α-cristobalite SiO2(101) with 4.9 single silanols per nm², band of the O-H stretch of hydrogen-bonded OH bonded to Si (one mode per cell) at the reacting site before the step O-HfCl3* + tBuOH → O-HfCl2(OtBu)* + HCl (earlier: HfCl4 binds at O-H and loses Cl as HCl), 1.6 nm² cell by PBEsol → mean length of the stretching bonds 0.985 Å